Within r²SCAN, Tl2SnCd2Te4 in C2/m (remark: doubtful) is found to have an electron effective mass of 0.18 m_e.
Zr2TiS2Se4 in P3m1 was studied in r2SCAN+rVV10 (remark: doubtful: the gap is so narrow that the bands may be inverted), where its electron effective mass equals 0.87 m_e.
orthorhombic Pt₂RbCsFr₂H₄ in Amm2 was studied in r2SCAN+SOC, where its electron effective mass equals 0.46 m_e.
Fr2KBiH2F4 in I4/mmm was studied in r2SCAN+D3(BJ), where its electron effective mass equals 0.74 m_e.
monoclinic B₃PAsSb in Cm was studied in GLLB-SC, where its electron effective mass equals 0.30 m_e.
rhombohedral InScSSe in R3m was studied in AK13, where its electron effective mass equals 0.49 m_e.
orthorhombic AlMnSi in Pnma was studied in HLE16 (remark: doubtful), where its electron effective mass equals 1.46 m_e.
cubic BiNaRbKF₆ in F4̄3m was studied in r²SCAN, where its electron effective mass equals 1.26 m_e.
BaCdOPo in P63mc was studied in r2SCAN+D3(BJ)-ATM, where its electron effective mass equals 0.13 m_e.
monoclinic Ga₂Se₂S in Cm was studied in LDA, where its electron effective mass equals 0.13 m_e.
trigonal NaKCsSb in P3̄m1 was studied in LDA, where its electron effective mass equals 0.14 m_e.
Within PBEsol, cubic ZrSr₆O₈ in Fm3̄m is found to have an electron effective mass of 0.66 m_e.
tetragonal MgSr₄Te₅ in I4/mmm was studied in r2SCAN+rVV10, where its electron effective mass equals 0.37 m_e.
monoclinic In₂ZnCu₂Se₂S₃ in Cm was studied in r²SCAN (remark: doubtful: the gap is so narrow that the bands may be inverted), where its electron effective mass equals 0.08 m_e.
Within LDA, Rb2PdH6 in Fm-3m is found to have an electron effective mass of 0.68 m_e.
monoclinic Cd₃Zn₂SeS₄ in Cm was studied in optPBE-vdW, where its electron effective mass equals 0.12 m_e.
rhombohedral Al₄InP₄As in R3m was studied in r²SCAN, where its electron effective mass equals 0.34 m_e.
tetragonal BiVY₂O₈ in I4̄m2 was studied in HLE16, where its electron effective mass equals 1.05 m_e.
Within PBEsol, chalcopyrite BeGeN₂ (remark: doubtful) is found to have an electron effective mass of 0.37 m_e.
rhombohedral AuBiTe₂ in R3̄m was studied in r²SCAN, where its electron effective mass equals 0.20 m_e.
Within LDA, RbLi2SeCl in I4mm is found to have an electron effective mass of 0.37 m_e.
Within r²SCAN, Na2Al2STeSe2 in C2 is found to have an electron effective mass of 0.25 m_e.
MgGeN2 in P3m1 was studied in LDA, where its electron effective mass equals 0.15 m_e.
cubic OsSrLi₂O₆ in Fm3̄m was studied in r²SCAN (remark: doubtful), where its electron effective mass equals 0.81 m_e.